DFT results

[ωB97M-V/SMD//B3LYP-D4 with 12 explicit outer waters plus a DLPNO-CCSD(T) correction found without them] formation of [Si(C3H5O3)(OH)3] and H2O from [Si(OH)4] and C3H6O3 in aqueous solution, ligand, in any protonation state: L-lactate (remark: not checked against measurements, and ωB97M-V/SMD's mean absolute error on binding constants is 1.8 log units): decadic logarithm of Keq at 25 °C = -2.7